Calculated properties

crystal & symmetry & case & theory & ground-state partial charge on magnesium from Bader analysis [e] & change in Mg Bader charge relative to the perfect crystal [e] \\
\hline
MgO & Fm-3m & Na on Mg's site next to interstitial H, charge 0, atom: Mg with 6 O at 1.98 to 2.29 Å and 1 H at 2.00 Å, 2.0 Å from the defect & r²SCAN & 1.67 & 0.00 \\